Simulation summary

Compound	Space group	System	Functional	Remark	Result
amorphous mixed oxide of indium, gallium and zinc in the atomic proportions 2:2:1	-	O atom (bonded to 2 In and 1 Ga; 3.90 Å from the defect) at interstitial H (charge +1; as a hydroxyl; nearest metals Zn at 2.3 Å, In at 2.5 Å, Zn at 2.6 Å, In at 2.6 Å and In at 2.8 Å)	r2SCAN	not checked against measurements; a learned potential made the glass; without the cell's charged background, about 0.2 eV higher per unit of positive charge; with the core hole its sign may differ	initial-state O 1s binding-energy shift (relative to its element's mean in the defect-free film) 0.03 eV; initial-state O 1s binding-energy shift (relative to the same atom without the defect) 0.22 eV
an interstitial O2 molecule in amorphous In-Ga-Zn oxide (In:Ga:Zn = 4:1:1)	-	-	r2SCAN	a learned potential made the glass; not checked against measurements, and a related check on crystals missed	standard deviation over sites beside voids of the effective correlation energy U 0.39 eV
gas-phase dissociative electron attachment e⁻ + SnMe3(CF3) → SnMe2(CF3) + CH3⁻	-	-	PBE0-D3(BJ)//ωB97X-D3(BJ)	not checked against measurements	thermochemical threshold energy at 0 K 2.98 eV
tetragonal (P42/nmc) ZrO2 with Y on 12.5% of the cation sites and compensating vacancies on 3.12% of the O sites, with the dopants filling adjacent cation planes in turn, normal to the polar phase's a axis	-	Zr₂₈Y₄O₆₂ cell at its equilibrium lattice parameters	HSE06 on r2SCAN+rVV10 geometries	not checked against measurements; the polar phase is strongly distorted	highest filled level relative to the polar Pca21 phase's (aligned at the anions) -0.06 eV; lowest empty level relative to the polar Pca21 phase's (aligned at the anions) 0.17 eV
copper dialuminide	I4/mcm	V_Cu–He complex, He coordination: 10 Al + 3 Cu, one Al relocated (Al site → Cu site)	r2SCAN	not checked against measurements	binding energy of interstitial He to the vacancy (positive if they attract, without zero-point energy) 0.60 eV; binding energy of interstitial He to the vacancy (positive if they attract, with zero-point energy) 0.60 eV
the reaction Mo(NH)I3* → MoI3* + NH* on Mo/N-terminated β-Mo2N(001)	-	-	harmonic transition-state theory on rev-vdW-DF2	this method missed its lab check on barriers; only an estimate, as no saddle converged	log10 of the backward rate constant in s⁻¹ (300 °C, per site at unit coverages) 7.8
gaseous Ti(tBu)Cl3	-	name: (tert-butyl)trichlorotitanium	ωB97M-V//ωB97X-D3(BJ)	-	Ti 3d share of the extra electron's orbital in the relaxed anion 80 %; Cl 3p share of the extra electron's orbital in the relaxed anion 12 %; share of the extra electron's orbital in the relaxed anion that lies outside the free atoms' occupied shells 7 %; root-mean-square radius of the extra electron's orbital in the relaxed anion 1.2 Å
ZnInGaO4	R3m	vacancy on Ga's site, ordered model, charge -3, no free-carrier scattering, averaged over directions	r2SCAN + T-matrix and Boltzmann transport	this method missed its lab check on dopants that give free carriers; the defect's scattering is probably a little low; the real, disordered material conducts heat much less well; a lower structure may have been missed; this charge state may not be the stable one	lattice thermal conductivity at 300 K (1e17 defects/cm³) 24.7 W/(m K); lattice thermal conductivity at 300 K (1e18 defects/cm³) 24.6 W/(m K); lattice thermal conductivity at 300 K (1e19 defects/cm³) 23.3 W/(m K); lattice thermal conductivity at 300 K (1e20 defects/cm³) 17.2 W/(m K); lattice thermal conductivity at 300 K (1e21 defects/cm³) 8.24 W/(m K)
bare Ru(0001) substrate	-	ordered monolayer of the amine C4H11N (R-NH2 → RNH2*, R = butyl), 4.54 molecules per square nanometre, with 2 in the computational cell	rev-vdW-DF2	not checked against measurements	reaction energy per molecule (from the uncoated surface and the gas, negative if favourable) -1.30 eV; reaction energy per area (from the uncoated surface and the gas, negative if favourable) -5.9 eV/nm²; work function of the uncoated surface 5.33 eV
substitutional Sn on one Si site 1.9 Å below the Si-terminated PtSi(011) surface	-	shortest axis b, longest axis c	RPBE on rescaled rev-vdW-DF2 geometries	the same calculation in rev-vdW-DF2 missed its lab check on pure metals; metastable, as the impurity lies lower away from the site	substitution energy (Sn taken from solid α-Sn, Si returned to solid Si) 0.99 eV; segregation energy (from the like site 5.1 Å deep, negative if this site is favored) 0.00 eV
Rh(CH₃)F₅* → RhF₅* + CH₃* on Al/Rh-terminated RhAl(110)	-	-	r2SCAN+rVV10//rev-vdW-DF2	this method puts whole depositions too far uphill	reaction energy (each species adsorbed separately) -1.49 eV
m-ZrO₂(1̄11) hydroxylated with 4.5 bridging OH nm⁻²	-	reaction [C4H9S]* + Ru(tmm)(CO)3 → [C4H9S]Ru(tmm)(CO)2* + CO (Ru(tmm)(CO)3 = tricarbonyl(trimethylenemethane)ruthenium) at a full inhibitor layer of butanethiol (bound by BuSH + OH* → C4H9S* + H2O; 3.0 per nm²), supercell area 1.33 nm², p_gas = 10 Pa	transition-state theory on rev-vdW-DF2//r2SCAN+rVV10	not checked against measurements; an unconfirmed saddle; with estimated vibrations	Arrhenius activation energy of the reaction from the adsorbed state (250 °C) 1.69 eV; log10 of the rate constant of the reaction from the adsorbed state in s⁻¹ (250 °C) -3.3; log10 of the reverse rate constant in s⁻¹ (250 °C) 7.1; log10 of the reaction probability per collision (250 °C) -15.9
amorphous indium-zinc oxide (1:1 In:Zn)	-	O atom (neighbours Zn at 1.96 Å (which has 4 O), In at 2.12 Å (5 O), In at 2.13 Å (5 O), In at 2.23 Å (5 O); 3.53 Å from the defect) at an O vacancy (charge +2; the missing O was bonded to 4 In; nearest metals In at 1.8 Å, In at 2.3 Å, In at 2.7 Å, In at 2.7 Å and In at 3.4 Å)	r2SCAN with half a core hole	such values missed their lab check; a learned potential made the glass; the structure isn't a minimum in HSE06; includes a lasting rearrangement of the glass	shift of the onset of the O K-edge absorption (relative to the same atom without the defect) 0.25 eV; shift of the centroid of the O K-edge absorption (relative to the same atom without the defect) 0.27 eV
diamond cubic Si	Fd-3m	As on Si's site next to Pt on Si's site, charge -1, spin 1, about C3v symmetry, nucleus: Pt with 3 Si at 2.31 Å and 1 As at 2.42 Å, part of the defect and with the most spin	HSE06	transition-metal guests' couplings missed their lab check; the ground state is unsure; sensitive to the k-mesh; the orbital term is left out, and may be large	axial ¹⁹⁵Pt hyperfine coupling b (A∥ = a + 2b) -143 MHz
gaseous MoCp(CO)2(NO)	-	name: dicarbonyl(cyclopentadienyl)(nitrosyl)molybdenum	ωB97X-D3(BJ)	-	Cp-Mo-N angle 131 degrees
Σ5 (201) twin boundary in B20 CoSi	-	-	r2SCAN	not checked against measurements	grain boundary energy 1.399 J/m²; excess volume per area 0.32 Å
amorphous SiO2 with 4.1 OH per nm²	-	reaction O-H* + Ru(tmm)(CO)3 → O-Ru(CO)3(tmm·H)* (Ru(tmm)(CO)3 = tricarbonyl(trimethylenemethane)ruthenium) at a full inhibitor layer of tris(dimethylamino)(methyl)silane (bound by SiMe(NMe2)3 + H* → SiC5H15N2* + C2H7N; 1.4 per nm²), less one molecule per cell,, 1.45 nm² cell	r2SCAN+rVV10	one patch of a glass that a learned potential made; the slab has a lower form	Bader charge of the reacting O atom at the transition state -1.50 e; Bader charge of the reacting H atom at the transition state 0.28 e; Bader charge of the reacting Ru atom at the transition state 0.96 e; Bader charge of the reacting C atom at the transition state -0.20 e
the reaction Ni(iPr-amd)2* → Ni(CH3CH(CH3)NC(CH3)NC(CH3)CH3)(iPr-amd)* + H* on Al/Ni-terminated NiAl(110)	-	iPr-amd: N,N'-diisopropylacetamidinate	RPBE//rev-vdW-DF2	the reactant is unbound in this method, so this means little	activation barrier from the adsorbed reactant 1.23 eV
gaseous Si(NH3)	-	name: amminesilicon	ωB97M-V//ωB97X-D3(BJ)	not checked against measurements	vertical ionization energy 6.33 eV; adiabatic ionization energy 6.27 eV; adiabatic electron affinity (the anion is in loosely held pieces) 0.57 eV; anion vertical detachment energy (the anion is in loosely held pieces) 1.48 eV
B/P co-doped amorphous silica (3 B and 2 P per 14 Si, Si₂₈B₆P₄O₇₅ supercell)	-	reaction Si-O + NH3 → Si-NH2 + H-O of one molecule with one Si-O bond, one bond chosen as representative, 1.64 Å long, coordination 4 O at the attacked Si and 2 Si at the leaving O, angle at that O 128°	r2SCAN on r2SCAN+rVV10 geometries	barely checked against measurements; the glass is a bond-switching model; probably about 0.2 eV too low, to judge by coupled cluster on molecules	transition-state energy (relative to the free gas and the empty glass) 1.97 eV
Ti(CH3C(CH2)CH3)(CH3)Cl2 adsorbed on Al-terminated γ-TiAl(110)	-	-	RPBE//rev-vdW-DF2	the same calculation in rev-vdW-DF2 missed its lab check; some starts fell apart, so it may be short-lived	formation energy (against Ti(s), CH4(g), HCl(g) and H2(g)) 1.70 eV
product complex of the gas-phase reaction H2O + Si(OH)3(Si(OH)3) → SiH(OH)3 + Si(OH)4	-	singlet; second reactant: a molecular model of an oxygen vacancy, which is an Si-Si bond; surface modeled: silica	ωB97X-D3(BJ)	-	H-O distance (bond that the reaction breaks) 4.34 Å; H-O Mayer bond order (bond that the reaction breaks) 0.00; Si-Si distance (bond that the reaction breaks) 4.10 Å; Si-Si Mayer bond order (bond that the reaction breaks) 0.00; H-Si distance (bond that the reaction forms) 1.47 Å; H-Si Mayer bond order (bond that the reaction forms) 0.97
the reaction SiCl* → Cl* + Si* on Si-terminated tetragonal MoSi2(112) precovered with 4.8 Si per nm²	-	1.24 nm² cell	harmonic transition-state theory on rev-vdW-DF2	this method missed its lab check on clean surfaces' barriers; an adsorbed state may be short-lived; the barrier may be far too high, as the path may not begin at the reactant's lowest pose; the surface itself rearranges; a lower path, on which other bonds change too, may exist	log10 of the backward rate constant in s⁻¹ (300 °C, per site at unit coverages) 2.5
gallium mononitride	P6₃mc	ordered alloy formed by replacing 1 out of every 6 Ga atoms with In, hexagonal wurtzite, P31m-symmetric Ga₅InN₆ cell with no net charge, shear deformation in the (101̄0)[1̄21̄0] system, otherwise stress-free	RPBE	-	true shear stress (at 21% shear strain) 14.8 GPa; true shear stress (at 24.5% shear strain) 15.8 GPa; true shear stress (at 28% shear strain) 16.1 GPa; true shear stress (at 31.5% shear strain) 15.8 GPa
amorphous gallium-zinc oxide (1:1 Ga:Zn)	-	Zn atom (neighbours O at 1.96, 1.97, 1.99 and 2.01 Å; nearest metal Zn at 2.86 Å; 5.09 Å from the defect) at an O vacancy (charge +1; the missing O was bonded to 1 Ga and 3 Zn; nearest metals Ga at 1.9 Å, Zn at 2.5 Å, Zn at 2.6 Å, Zn at 2.7 Å and Ga at 3.6 Å)	HSE06 on r2SCAN geometries	not checked against measurements; a learned potential made the glass; the isotropic part lacks core polarization; this form is never the stable one in HSE06	isotropic ⁶⁷Zn hyperfine coupling 7.6 MHz; principal ⁶⁷Zn hyperfine value (smallest in size) 7.1 MHz; principal ⁶⁷Zn hyperfine value (middle in size) 7.2 MHz; principal ⁶⁷Zn hyperfine value (largest in size) 8.5 MHz
Ta2N	P-31m	interstitial Cu	PBEsol on r2SCAN geometries	not checked against measurements	solution energy (against bulk Cu) 4.36 eV
LaNiIn₄	Cmcm	structure optimized with r2SCAN, axes chosen so that b > c > a	PBEsol + Boltzmann transport with a constant mean free path	not checked against measurements	transverse orbital magnetoresistance Δρ/ρ (averaged over three axes, with field times mean free path at 100 T nm) 3.3 %; transverse orbital magnetoresistance Δρ/ρ (averaged over three axes, with field times mean free path at 1000 T nm) 66 %; longitudinal orbital magnetoresistance Δρ/ρ (averaged over three axes, with field times mean free path at 100 T nm) 1.6 %; longitudinal orbital magnetoresistance Δρ/ρ (averaged over three axes, with field times mean free path at 1000 T nm) 22 %
second transition state in the aqueous cleavage of the Si-N bond of Si(CH3)2(NH2)-NHSiH3 (a cluster model of SiCN) by acid hydrolysis with H3O⁺	-	3 further explicit waters, etchant at 1 mol/L, associative path; at this point: H transfer	ωB97M-V/SMD//B3LYP-D4	-	Si-N Wiberg bond order (bond to the leaving group) 0.67; intrinsic atomic orbital charge on the central Si 1.58 e; intrinsic atomic orbital charge on the leaving N -1.07 e
gas-phase dissociative electron attachment e⁻ + GaMe2(iBu) → GaMe(iBu)⁻ + CH3	-	-	B2GP-PLYP-D3(BJ)//ωB97X-D3(BJ)	not checked against measurements	thermochemical threshold energy at 0 K 2.15 eV
bixbyite yttrium(III) oxide	-	interstitial nitrogen atom (Nᵢ)	r2SCAN with HSE06 band edges	a lower state may be missing; the host's gap may be too narrow	transition level above valence band (+3/+2) 0.73 eV; transition level below conduction band (+3/+2) 4.93 eV; transition level above valence band (0/-1) 2.93 eV; transition level below conduction band (0/-1) 2.73 eV
one Ag atom on a freestanding ML h-BN membrane with a single N-site vacancy (V_N)	-	-	r2SCAN+rVV10	not checked against measurements	barrier to pass through the sheet from where it lands (from above) 3.37 eV; barrier to pass through the sheet from where it lands (from below) 3.37 eV
near-interfacial V_O in a stack of nitrided SiO₂ on the polar basal planes of 4H-SiC	-	4.6 Å into the amorphous SiO2 from interface 1, the Si face, (0001), of 4H-SiC against nitrided SiO2, at a site bonded to 2 Si, Fermi level at the VBM of 4H-SiC, against O2 molecules	r2SCAN	one site in one model; not checked against measurements	formation energy (charge +2) 7.09 eV; formation energy (charge +1) 7.09 eV; formation energy (charge 0) 6.27 eV; formation energy (charge -1) 9.83 eV